| Crystal | Case | Functional | Remark | Position of the filled H Kohn–Sham state relative to the CBM at charge -1 [eV] |
|---|---|---|---|---|
| H interstitial in amorphous In-Sn-O (In:Sn = 1:1) | mean value over the sites | HSE06 | a learned potential made the glass; probably too shallow; leaves out levels buried in the valence band, so may be too shallow | -1.68 |
| H interstitial in amorphous In-Sn-O (In:Sn = 9:1) | mean value over the sites | r²SCAN | a learned potential made the glass; probably too shallow; leaves out levels buried in the valence band, so may be too shallow | -0.67 |